Computed values

According to r2SCAN, La2ZrO5 (space group Pnma, orthorhombic) (at a temperature of 300 K) has a force from third-order IFCs as % of that from second-order IFCs at classical thermal displacements of 15, a 100 × τ_4ph⁻¹/τ_total⁻¹ for heat-carrying modes of 15 and a tunnelling contribution as a percentage of thermal conductivity of 29.
According to r2SCAN, MgTiIrGa (space group F-43m, cubic) (at a temperature of 600 K) has a force from third-order IFCs as % of that from second-order IFCs at classical thermal displacements of 22, a 100 × τ_4ph⁻¹/τ_total⁻¹ for heat-carrying modes of 25 and a tunnelling contribution as a percentage of thermal conductivity of 16.
At the r2SCAN level, ε-Ag2V4O11 (space group C2/m, monoclinic) (at a temperature of 300 K) shows a force from third-order IFCs as % of that from second-order IFCs at classical thermal displacements of 15, a 100 × τ_4ph⁻¹/τ_total⁻¹ for heat-carrying modes of 16 and a tunnelling contribution as a percentage of thermal conductivity of 34.
At the r2SCAN+rVV10 level, TeSe2 (space group C2, monoclinic) (at a temperature of 300 K) shows a force from third-order IFCs as % of that from second-order IFCs at classical thermal displacements of 20, a 100 × τ_4ph⁻¹/τ_total⁻¹ for heat-carrying modes of 8 and a tunnelling contribution as a percentage of thermal conductivity of 2.
At the r2SCAN+rVV10 level, ScAlSe3 (space group Pnma, orthorhombic) (at a temperature of 300 K) shows a force from third-order IFCs as % of that from second-order IFCs at classical thermal displacements of 18, a 100 × τ_4ph⁻¹/τ_total⁻¹ for heat-carrying modes of 7 and a tunnelling contribution as a percentage of thermal conductivity of 1.
According to r2SCAN, CaTiTeO6 (space group P312, trigonal) (at a temperature of 600 K) has a force from third-order IFCs as % of that from second-order IFCs at classical thermal displacements of 20, a 100 × τ_4ph⁻¹/τ_total⁻¹ for heat-carrying modes of 8 and a tunnelling contribution as a percentage of thermal conductivity of 12.
According to r2SCAN, CrSbS (space group P213, cubic) (at a temperature of 600 K) has a force from third-order IFCs as % of that from second-order IFCs at classical thermal displacements of 23, a 100 × τ_4ph⁻¹/τ_total⁻¹ for heat-carrying modes of 6 and a tunnelling contribution as a percentage of thermal conductivity of 2.
At the r2SCAN level, Ti3Pt4Bi2Sb2 (space group I-42m, tetragonal) (at a temperature of 600 K) shows a force from third-order IFCs as % of that from second-order IFCs at classical thermal displacements of 22, a 100 × τ_4ph⁻¹/τ_total⁻¹ for heat-carrying modes of 8 and a tunnelling contribution as a percentage of thermal conductivity of 2.